Calculated properties

Formula; Space group; Theory; ΔE_f [eV per atom]
Zr₃NiIrPdAl₃; P-6; PBEsol; -0.80